Computed values

At the r2SCAN+rVV10 level, a Bi substitutional on Si in Ti2CSi [P63/mmc, No. 194] (1 out of 8) shows a D(E) averaged from about 0.4 eV below to about 0.4 eV above E_F of 0.385 states/eV per atom.
According to DFT-r2SCAN, a neutral S-on-Pd antisite defect in Ag2Pd3S [P4132, No. 213] (24-atom simulation cell) has a D(E) averaged from about 0.4 eV below to about 0.4 eV above E_F of 0.312 states/eV per atom.
At the DFT-PBEsol level, a neutral Al vacancy (site 1 of 2) in Ti2TaRu6Al3 [P-3m1] (36-atom cell) shows a D(E) averaged from about 0.4 eV below to about 0.4 eV above E_F of 0.744 states/eV per atom.
According to DFT-PBEsol, a Cu substitutional on Ru in Co3Ir3Ru [P63/m, No. 176] (1 out of 4) has a D(E) averaged from about 0.4 eV below to about 0.4 eV above E_F of 1.333 states/eV per atom, a DOS spin polarization near E_F of 2.52 % and a largest on-site spin moment of 1.192 Bohr magnetons.
At the DFT-HSE06 level, AlB2-type VB2 shows a D(E) averaged from about 0.4 eV below to about 0.4 eV above E_F of 0.288 states/eV per atom.
According to DFT-PBEsol, a Mo substitutional on Ta in Ta2Hf2CN3 [P-3m1, No. 164] (1 out of 8) has a D(E) averaged from about 0.4 eV below to about 0.4 eV above E_F of 0.307 states/eV per atom.
At the DFT-HSE06 level, Pd4Al7Co [Immm] (close pair) shows a D(E) averaged from about 0.4 eV below to about 0.4 eV above E_F of 0.333 states/eV per atom, a DOS spin polarization near E_F of -1.33 %, a total magnetic moment per cell of 4.092 Bohr magnetons and a largest on-site spin moment of 2.096 Bohr magnetons.
According to DFT-HSE06, a Nb substitutional on Al in fluorite-type Al2Au (1 out of 16) has a D(E) averaged from about 0.4 eV below to about 0.4 eV above E_F of 0.263 states/eV per atom.
According to DFT-PBEsol, a Mo substitutional on Si in eta-Fe5Si3 (1 out of 12) has a D(E) averaged from about 0.4 eV below to about 0.4 eV above E_F of 0.842 states/eV per atom, a DOS spin polarization near E_F of -31.10 %, a total magnetic moment per cell of 27.14 Bohr magnetons and a largest on-site spin moment of 1.758 Bohr magnetons.
At the DFT-PBEsol level, a neutral Pt-site vacancy in NiPtY2C [P4/mmm, No. 123] (30-atom simulation cell) shows a D(E) averaged from about 0.4 eV below to about 0.4 eV above E_F of 0.525 states/eV per atom.
According to HSE03, an Ir substitutional on Co in Bi2CoHf4 [C2/c, No. 15] (1 out of 4) has a D(E) averaged from about 0.4 eV below to about 0.4 eV above E_F of 0.550 states/eV per atom.
At the r2SCAN+SOC level, a Zn substitutional on Au (next to 4 Au, 6 Pd and 2 Sc) in Au5Pd5Sc2 [C2/m, No. 12] (1 out of 15) shows a D(E) averaged from about 0.4 eV below to about 0.4 eV above E_F of 0.309 states/eV per atom.
At the r2SCAN+rVV10 level, PbLaO [P4/nmm, No. 129] (remark: doubtful) shows a D(E) averaged from about 0.4 eV below to about 0.4 eV above E_F of 0.239 states/eV per atom.
At the DFT-PBEsol level, Pd substituting for Ir in Sc3Ir3Ge2Si [P31m] (1 in 9) shows a D(E) averaged from about 0.4 eV below to about 0.4 eV above E_F of 0.390 states/eV per atom.
At the DFT-PBEsol level, SnHf4AsN2 [P-6m2, No. 187] (remark: doubtful) shows a D(E) averaged from about 0.4 eV below to about 0.4 eV above E_F of 0.372 states/eV per atom.
According to DFT-PBEsol, Ta substituting for Y in Y2Al3Si2 [C2/m] (1 in 8) has a D(E) averaged from about 0.4 eV below to about 0.4 eV above E_F of 0.290 states/eV per atom.